According to r²SCAN, GdAsO in Amm2 (remark: the magnetic order is undecided) has a net magnetic moment of 0.0 μB/atom.